DFT results

[optB88-vdW//r²SCAN+rVV10] non-crystalline Si3N4 with areal densities of 4.3 F and 4.3 NH per square nanometre, reaction RuCp2 → Ru(C5H5)* + C5H5* (opening one of the surface's Si-N bonds; RuCp2 = bis(cyclopentadienyl)ruthenium), 1.16 nm² periodic slab model (remark: not checked against measurements; its edge-sharing tetrahedra may be unusually reactive; one patch of a glass that a learned potential made; the slab has a lower form): reaction energy (from the separated reactants to the adsorbed products) = 1.66 eV
[optB88-vdW//r²SCAN+rVV10] pristine Ru(0001), reaction Ru(acac)3 → C15H20O6Ru* + H* (by C-H scission; Ru(acac)3 = tris(acetylacetonato)ruthenium), 1.57 nm² periodic slab model (remark: not checked against measurements): reaction energy (from the separated reactants to the adsorbed products, with the surface annealed) = -3.51 eV
[HSE06-D3(BJ)//r²SCAN+rVV10] amorphous SiO2 (4.1 OH per nm²) after chemisorption of CoCp2 as O-Co(C5H5)* at O-H* sites with release of CpH, reaction Co(C5H5)* + H2 → CoH(C5H5)* + H* (with that H on an atom that held the fragment), 1.45 nm² periodic slab model (remark: not checked against measurements; one patch of a glass that a learned potential made; the precursor's own reaction is doubtful; the slab has a lower form): reaction energy (from the separated reactants to the adsorbed products) = 0.67 eV
[optB88-vdW//r²SCAN+rVV10] bare W(110), reaction [C4H7O]* + Mo(cht)(CO)3 → [C4H7O]Mo(cht)(CO)2* + CO (Mo(cht)(CO)3 = tricarbonyl(cycloheptatriene)molybdenum) at a full inhibitor layer of butanal (bound by butanal → C4H7O* + ½ H2; 4.0 per nm²), 1.48 nm² cell (remark: not checked against measurements): reaction energy (from the separated reactants to the adsorbed products) = 1.22 eV